Computed values

Calculations on KLaNbMoO6 (P21) with r2SCAN meta-GGA yield a total magnetic moment per atom of 0.0 μB/atom. With r2SCAN meta-GGA, we obtain for TcAsP3 (P-1) an energy released on O2 uptake of 5.64 eV per molecule and a gravimetric O2 uptake in the first step of 57.2 %. With r2SCAN meta-GGA, we obtain for HfZr2Si6 (Cmcm) a ρ_calc of 5.90 g/cc, an E_compound − E_competing phases of 2 meV atom⁻¹, an energy of cohesion of 5.71 eV per atom and a DOS at the Fermi level of 0.22 per eV per atom. With HSE06 hybrid DFT, we obtain for lithium fluoride a computed VBM–CBM gap of 11.8 eV. When it is measured, the band gap is 13.6 eV (direct). With r2SCAN meta-GGA, we obtain for TlCuW2O8 (P-1) a ρ_calc of 8.36 g/cc and an energy of cohesion of 5.47 eV per atom. With r2SCAN meta-GGA, we obtain for K4PbO3 (Cc) (no spin) a formation energy per atom of -1.3 eV per atom. Calculations on Na2PtSe2 (Cmc21) with rev-vdW-DF2 yield a V/N of 23 Å3/atom. With r2SCAN+rVV10, we obtain for BiMnVO5 (P-1) a formation energy per atom of -2.1 eV per atom.